formula	case	theory	remark	result
adsorbate-free Ge(100) with buckled Ge-Ge dimers in a p(2×2) arrangement	Si atom (in Cl2Si; bonded to 2 Cl, and to 2 Ge of the surface) of the adsorbed product of the step SiCl3* → SiCl2* + Cl* (earlier: Si2Cl6 dissociates at its bond to SiCl3; SiCl3 = trichlorosilyl), coverage 0.78 × 10¹⁴ cm⁻²	HSE06 ΔSCF on r2SCAN+rVV10 geometries	its lab check passed, but had no case like this; the product may have lower forms	E$_B$(Si 2p3/2) (adsorbate-free surface E$_{vac}$ = 0, calibrated to one experimental line) 105.96 eV
amorphous InZnO_x (In/Zn = 5/1)	O atom (neighbours Zn at 1.90 Å (which has 4 O), In at 2.05 Å (5 O), In at 2.21 Å (4 O), In at 2.38 Å (6 O); 2.36 Å from the defect) at an O vacancy (charge 0; the missing O was bonded to 3 In; nearest metals In at 1.8 Å, In at 1.9 Å, In at 2.4 Å, Zn at 3.0 Å and In at 3.8 Å)	r2SCAN ΔSCF	not checked against measurements; a learned potential made the glass	O 1s XPS binding energy shift vs. the mean over O atoms in the defect-free film 0.46 eV